The fluorine–vacancy complex (F_i–V_Al) in CuAl2 in I4/mcm was studied in r2SCAN, where its relaxation volume V_rel calculated with a supercell of 192 lattice sites equals 7.3 Å3, its minimum interatomic distance between the defect atom and Al equals 1.83 angstrom and its F defect to vacant-site-center distance equals 2.04 angstrom.
The germanium–manganese complex (Ge_Ga–Mn_Ga) in hexagonal GaN (energetically preferred configuration in each charge state) was studied in DD-r2SCAN (remark: not checked against measurements), where its Ω_rel for q = +1 with EF at the valence-band maximum equals 0.7 Å3, its relaxation volume of the defect with charge +1, electron chemical potential at the CBM equals 6.8 Å3, its dΔE_f/dε for (001) in-plane biaxial strain (positive in tension), q = +1, εF = 0 at the VBM equals -108 meV/%, its strain derivative of the defect formation energy for uniaxial stress along [100] (tensile strain positive), charge state +1, EF at the VBM, minimum over defect orientations equals -43 meV/% and its maximum strain derivative of the defect formation energy over orientations, uniaxial tension along [100], charge state +1, Fermi level at the VBM equals -28 meV/%.
Within HSE06, the sulfur–sulfur complex (S_Si–S_Si) in diamond cubic Si in Fd-3m (energetically preferred configuration in each charge state) is found to have a relaxation volume in charge state 0 of -2.2 Å3, a slope of the defect formation energy versus biaxial strain in the (001) plane (tensile positive) for charge state 0 of 17 meV/%, a dE_f/dε for uniaxial stress ∥ [110] (ε > 0 in tension, q = 0, min. over orientations) of -19 meV/% and a highest slope of formation energy vs. tensile strain among defect orientations, uniaxial stress along [110], charge 0 of 34 meV/%.
Within DD-r2SCAN, Ga on Sb's site next to Te on Sb's site in zinc-blende GaSb in F-43m (in its lowest form at each charge) (remark: not checked against measurements) is found to have an Ω_rel for q = -1 with EF at the valence-band maximum of -5.2 Å3, a relaxation volume of the defect with charge -1, electron chemical potential at the CBM of -28.4 Å3, a biaxial strain coefficient of the defect formation energy ((001) plane, tensile positive), lowest value over all orientations, charge state -1, Fermi energy at the valence-band edge of 19 meV/%, a (dE_f/dε_∥)_max over orientations, (001) biaxial strain, tension positive, q = -1, EF = E_VBM of 24 meV/%, a strain derivative of the defect formation energy for uniaxial stress along [110] (tensile strain positive), charge state -1, EF at the VBM, minimum over defect orientations of 8 meV/% and a maximum strain derivative of the defect formation energy over orientations, uniaxial tension along [110], charge state -1, Fermi level at the VBM of 11 meV/%.
The hafnium–oxygen complex (Hf_Al–O_i) in sapphire (Al2O3) (energetically preferred configuration in each charge state) was studied in DD-r2SCAN (remark: not checked against measurements), where its Ω_rel for q = +1 with EF at the valence-band maximum equals 19.0 Å3, its relaxation volume of the defect with charge +1, electron chemical potential at the CBM equals 27.0 Å3, its dΔE_f/dε for (001) in-plane biaxial strain (positive in tension), q = +1, εF = 0 at the VBM equals -483 meV/%, its strain derivative of the defect formation energy for uniaxial stress along [100] (tensile strain positive), charge state +1, EF at the VBM, minimum over defect orientations equals -315 meV/% and its maximum strain derivative of the defect formation energy over orientations, uniaxial tension along [100], charge state +1, Fermi level at the VBM equals -48 meV/%.
Substitutional germanium on the boron site (Ge_B) in cubic BAs in F-43m (energetically preferred configuration in each charge state) was studied in DD-r2SCAN (remark: not checked against measurements), where its relaxation volume in charge state 0 equals 15.5 Å3, its slope of the defect formation energy versus biaxial strain in the (001) plane (tensile positive) for charge state 0 equals -216 meV/% and its strain derivative of the defect formation energy under uniaxial tension along [110], charge state 0 equals -106 meV/%.
The carbon–vacancy complex (C_i–V_Al) in Al3Li in Pm-3m (in a hole beside the vacant site) was studied in r2SCAN, where its relaxation volume V_rel calculated with a supercell of 216 lattice sites equals 0.1 Å3, its minimum interatomic distance between the defect atom and Al equals 2.02 angstrom, its C defect to vacant-site-center distance equals 2.26 angstrom and its Bader charge of the C defect atom equals -3.43 e.
The zirconium–copper complex (Zr_Si–Cu_i) in α-quartz SiO2 (energetically preferred configuration in each charge state) was studied in r2SCAN (remark: not checked against measurements), where its Ω_rel for q = +1 with EF at the valence-band maximum equals 27.1 Å3, its relaxation volume of the defect with charge +1, electron chemical potential at the CBM equals 42.1 Å3, its dΔE_f/dε for (001) in-plane biaxial strain (positive in tension), q = +1, εF = 0 at the VBM equals -122 meV/%, its strain derivative of the defect formation energy for uniaxial stress along [100] (tensile strain positive), charge state +1, EF at the VBM, minimum over defect orientations equals -83 meV/% and its maximum strain derivative of the defect formation energy over orientations, uniaxial tension along [100], charge state +1, Fermi level at the VBM equals 14 meV/%.
The nitrogen–silicon complex (N_O–Si_In) in bixbyite In2O3 in Ia-3 (energetically preferred configuration in each charge state) was studied in DD-r2SCAN (remark: not checked against measurements), where its Ω_rel for q = +4 with EF at the valence-band maximum equals 9.3 Å3, its relaxation volume of the defect with charge +4, electron chemical potential at the CBM equals 32.1 Å3, its biaxial strain coefficient of the defect formation energy ((001) plane, tensile positive), lowest value over all orientations, charge state +4, Fermi energy at the valence-band edge equals -232 meV/%, its (dE_f/dε_∥)_max over orientations, (001) biaxial strain, tension positive, q = +4, EF = E_VBM equals 39 meV/%, its strain derivative of the defect formation energy for uniaxial stress along [110] (tensile strain positive), charge state +4, EF at the VBM, minimum over defect orientations equals -101 meV/% and its maximum strain derivative of the defect formation energy over orientations, uniaxial tension along [110], charge state +4, Fermi level at the VBM equals 17 meV/%.
Within r2SCAN, C at a vacancy of Pt near Pt on Al's site in Pt2Al3 in P-3m1 (single substitution at one Al site, Wyckoff 2d) is found to have a relaxation volume V_rel calculated with a supercell of 180 lattice sites of -4.6 Å3, a minimum interatomic distance between the defect atom and Al of 1.96 angstrom and a Bader charge of the C defect atom of -2.36 e.
Interstitial B in TaN in P-62m (another low site, B takes a site of N and pushes that atom out, B next to 1 N, host N displaced off the lattice sites, 0.29 Å from the nearest ideal N site) was studied in r2SCAN (remark: rough, from a coarse k-mesh), where its V_rel equals 8.5 Å3.
Si on La's site next to Si on La's site in hexagonal La2O3 in P-3m1 (in its lowest form at each charge) was studied in r2SCAN (remark: not checked against measurements), where its relaxation volume in charge state 0 equals -7.5 Å3, its slope of the defect formation energy versus biaxial strain in the (001) plane (tensile positive) for charge state 0 equals 311 meV/%, its dE_f/dε for uniaxial stress ∥ [100] (ε > 0 in tension, q = 0, min. over orientations) equals 20 meV/% and its highest slope of formation energy vs. tensile strain among defect orientations, uniaxial stress along [100], charge 0 equals 88 meV/%.